compound & symmetry & theory & mean distance from the Mg site to its 10 nearest neighbours [Å] \\
\hline
Ca3MgGe4O12 & Pm & DFT (PBEsol) & 2.477 \\